Simulation summary

## Si3Ge (P-4m2) with P on 6.25% of the Ge sites (7.5×10²⁰ cm⁻³), ordered alloy, periodic array of neutral dopants, at the undoped r2SCAN lattice, no spin-orbit coupling
HSE06 on r2SCAN geometries results
remark: not checked against measurements
shift of the valence band edge on doping (aligned at the host's cores): -0.064 eV
spectral weight kept by the valence band edge: 98 %
share of the valence band edge on P: 1.4 %
shift of the conduction band edge on doping (aligned at the host's cores): -0.106 eV
spectral weight kept by the conduction band edge: 97 %
share of the conduction band edge on P: 4.4 %

## germanium-doped GaAs (F-43m) with a dopant concentration of 8.1×10²⁰ atoms/cm³ (3.7% of the arsenic replaced), without spin-orbit coupling, periodic arrangement of neutral dopant atoms, undoped bulk r2SCAN cell dimensions
TASK on r2SCAN geometries results
remark: not checked against measurements
shift of the valence band edge on doping (aligned at the host's cores): 0.177 eV
spectral weight kept by the valence band edge: 90 %
share of the valence band edge on Ge: 9.0 %
shift of the conduction band edge on doping (aligned at the host's cores): 0.077 eV
spectral weight kept by the conduction band edge: 95 %
share of the conduction band edge on Ge: 0.6 %

## 2H-phase MoS2 (P63/mmc) with 1% As-for-S substitution (dopant concentration 3.7×10²⁰ cm⁻³), bulk layered material, ordered neutral dopants, lattice constants fixed at pristine r2SCAN+rVV10 values, SOC neglected
r2SCAN on r2SCAN+rVV10 geometries results
remark: not checked against measurements
shift of the valence band edge on doping (aligned at the host's cores): 0.039 eV
spectral weight kept by the valence band edge: 98 %
share of the valence band edge on As: 1.1 %
shift of the conduction band edge on doping (aligned at the host's cores): 0.010 eV
spectral weight kept by the conduction band edge: 99 %
share of the conduction band edge on As: 0.1 %

## F-43m phase of GaAs with Ge-for-Ga substitution at 6.25% of the Ga positions (doping level 1.4×10²¹ cm⁻³), without spin-orbit coupling, periodic arrangement of neutral dopant atoms, undoped bulk r2SCAN cell dimensions
r²SCAN results
remark: not checked against measurements
shift of the valence band edge on doping (aligned at the host's cores): -0.068 eV
spectral weight kept by the valence band edge: 99 %
share of the valence band edge on Ge: 1.1 %
shift of the conduction band edge on doping (aligned at the host's cores): -0.254 eV
spectral weight kept by the conduction band edge: 88 %
share of the conduction band edge on Ge: 8.2 %

## crystalline germanium (Fd-3m) doped to 1.4×10²¹ cm⁻³ with substitutional phosphorus (3.12 atomic percent), regularly spaced neutral dopants, constrained to the pristine r2SCAN cell, no SO coupling, CBM assigned to the L point
TASK on r2SCAN geometries results
remark: not checked against measurements
shift of the valence band edge on doping (aligned at the host's cores): -0.138 eV
spectral weight kept by the valence band edge: 97 %
share of the valence band edge on P: 2.4 %
shift of the conduction band edge on doping (aligned at the host's cores): -0.185 eV
spectral weight kept by the conduction band edge: 95 %
share of the conduction band edge on P: 4.7 %

## InGaZnO4 (R3m) containing 3.1×10²¹ cm⁻³ of Hf_Ga defects (25% of Ga sites), Ga and Zn on separate crystal planes, periodically arranged neutral dopants, cell fixed to the undoped r2SCAN one, spin-orbit interaction omitted
TASK on r2SCAN geometries results
remark: not checked against measurements
shift of the valence band edge on doping (aligned at the host's cores): -0.166 eV
spectral weight kept by the valence band edge: 95 %
share of the valence band edge on Hf: 0.7 %
shift of the conduction band edge on doping (aligned at the host's cores): -0.059 eV
spectral weight kept by the conduction band edge: 95 %
share of the conduction band edge on Hf: 2.3 %

## ZnO (P63mc) with Al on 2.78% of the Zn sites (1.2×10²¹ cm⁻³), periodic array of neutral dopants, at the undoped r2SCAN lattice, no spin-orbit coupling
r²SCAN results
remark: not checked against measurements
shift of the valence band edge on doping (aligned at the host's cores): -0.036 eV
spectral weight kept by the valence band edge: 89 %
share of the valence band edge on Al: 0.0 %
shift of the conduction band edge on doping (aligned at the host's cores): -0.050 eV
spectral weight kept by the conduction band edge: 100 %
share of the conduction band edge on Al: 0.9 %

## Y-doped ZnO (P63mc, 6.25% of Zn sites substituted, 2.6×10²¹ cm⁻³), without spin-orbit coupling, periodic arrangement of neutral dopant atoms, undoped bulk r2SCAN cell dimensions
r²SCAN results
remark: not checked against measurements
shift of the valence band edge on doping (aligned at the host's cores): 0.004 eV
spectral weight kept by the valence band edge: 77 %
share of the valence band edge on Y: 0.1 %
shift of the conduction band edge on doping (aligned at the host's cores): 0.010 eV
spectral weight kept by the conduction band edge: 92 %
share of the conduction band edge on Y: 3.8 %

## Ge (Fd-3m) with P on 1.56% of the Ge sites (6.8×10²⁰ cm⁻³), periodic array of neutral dopants, at the undoped r2SCAN lattice, no spin-orbit coupling, conduction band edge taken at L
LAK on r2SCAN geometries results
remark: not checked against measurements
shift of the valence band edge on doping (aligned at the host's cores): -0.067 eV
spectral weight kept by the valence band edge: 99 %
share of the valence band edge on P: 1.2 %
shift of the conduction band edge on doping (aligned at the host's cores): -0.098 eV
spectral weight kept by the conduction band edge: 96 %
share of the conduction band edge on P: 2.7 %

## F-43m 3C-SiC with 0.926% Ga occupancy of the Si site (4.5×10²⁰ cm⁻³), without spin-orbit coupling, periodic arrangement of neutral dopant atoms, undoped bulk r2SCAN cell dimensions
LAK on r2SCAN geometries results
remark: not checked against measurements
shift of the valence band edge on doping (aligned at the host's cores): 0.078 eV
spectral weight kept by the valence band edge: 82 %
share of the valence band edge on Ga: 3.5 %
shift of the conduction band edge on doping (aligned at the host's cores): 0.031 eV
spectral weight kept by the conduction band edge: 99 %
share of the conduction band edge on Ga: 0.5 %

## bulk Si (Fd-3m) containing B_Si defects at a site fraction of 1.56% (7.7×10²⁰ cm⁻³), without spin-orbit coupling, periodic arrangement of neutral dopant atoms, undoped bulk r2SCAN cell dimensions
r²SCAN results
remark: not checked against measurements
shift of the valence band edge on doping (aligned at the host's cores): 0.082 eV
spectral weight kept by the valence band edge: 99 %
share of the valence band edge on B: 2.2 %
shift of the conduction band edge on doping (aligned at the host's cores): 0.069 eV
spectral weight kept by the conduction band edge: 100 %
share of the conduction band edge on B: 0.6 %

## bulk Si (Fd-3m) containing Al_Si defects at a site fraction of 0.781% (3.9×10²⁰ cm⁻³), without spin-orbit coupling, periodic arrangement of neutral dopant atoms, undoped bulk r2SCAN cell dimensions
HSE06 on r2SCAN geometries results
remark: not checked against measurements
shift of the valence band edge on doping (aligned at the host's cores): 0.100 eV
spectral weight kept by the valence band edge: 92 %
share of the valence band edge on Al: 2.6 %
shift of the conduction band edge on doping (aligned at the host's cores): 0.026 eV
spectral weight kept by the conduction band edge: 99 %
share of the conduction band edge on Al: 0.4 %

## oxygen-doped InAs (F-43m) with a dopant concentration of 2.8×10²⁰ atoms/cm³ (1.56% of the arsenic replaced), periodically repeated neutral impurity, at the pure host's r2SCAN+rVV10 lattice constants, SOC not included
TASK on r2SCAN geometries results
remark: not checked against measurements; its carriers are neither clearly free nor bound
shift of the valence band edge on doping (aligned at the host's cores): -0.029 eV
spectral weight kept by the valence band edge: 96 %
share of the valence band edge on O: 0.4 %

## F-43m phase of InAs with B-for-In substitution at 6.25% of the In positions (doping level 1.1×10²¹ cm⁻³), periodically repeated neutral impurity, at the pure host's r2SCAN+rVV10 lattice constants, SOC not included
LAK on r2SCAN geometries results
remark: not checked against measurements
shift of the valence band edge on doping (aligned at the host's cores): 0.002 eV
spectral weight kept by the valence band edge: 91 %
share of the valence band edge on B: 0.7 %
shift of the conduction band edge on doping (aligned at the host's cores): -0.230 eV
spectral weight kept by the conduction band edge: 93 %
share of the conduction band edge on B: 3.8 %

## sulfur-doped InP (F-43m) with a dopant concentration of 3.1×10²⁰ atoms/cm³ (1.56% of the phosphorus replaced), periodically repeated neutral impurity, at the pure host's r2SCAN+rVV10 lattice constants, SOC not included
TASK on r2SCAN geometries results
remark: not checked against measurements
shift of the valence band edge on doping (aligned at the host's cores): -0.030 eV
spectral weight kept by the valence band edge: 98 %
share of the valence band edge on S: 0.4 %
shift of the conduction band edge on doping (aligned at the host's cores): -0.081 eV
spectral weight kept by the conduction band edge: 94 %
share of the conduction band edge on S: 1.8 %

## 4H-SiC:Te (P63mc, [Te] = 1.0×10²¹ cm⁻³, 2.08% of C sites), periodic array of neutral dopants, site beside 4 Si (hexagonal), at the undoped r2SCAN lattice, site symmetry m, no spin-orbit coupling
TASK on r2SCAN geometries results
remark: not checked against measurements; another form is close in energy, and other methods may prefer it
shift of the valence band edge on doping (aligned at the host's cores): 0.115 eV
spectral weight kept by the valence band edge: 80 %
share of the valence band edge on Te: 11 %